DFT results

Within PBEsol, the band of the symmetric C-H stretch of CH3 bonded to C (2 modes per cell) at the reacting site after the step O-SiMe3* + AlMe2(OiPr) → O-AlMe(OiPr)* + SiMe4 (earlier: SiMe3(NMe2) binds at O-H and loses NMe2 as HNMe2) on SiO2(101) (α-cristobalite, 4.9 single silanols/nm²) (1.6 nm² cell) (remark: such values missed their lab check in r2SCAN+rVV10; the product may have lower forms) is found to have a mean harmonic wavenumber weighted by IR intensity of 2948 cm-1.